Computed values

Within TPSS, CsCl-type LiPd ((111) plane strained biaxially by +1%) is found to have an average DOS within approximately ±0.2 eV of the Fermi level of 0.353 states/eV per atom, an average Fermi velocity of 7.503 10⁵ m/s, an E$_{strained}$ − E$_{unstrained}$ of 0.742 meV atom⁻¹ and an average in-plane stress (σ$_{xx}$ + σ$_{yy}$)/2 (tensile > 0) of 1.573 GPa.
Within HSEsol, CsI$_2$ (space group No. 12) (+6.75% shear deformation between [010] and [100]) is found to have a computed direct band gap of 2.489 eV, an E$_{strained}$ − E$_{unstrained}$ of 1.802 meV atom⁻¹ and a τ of 0.160 GPa.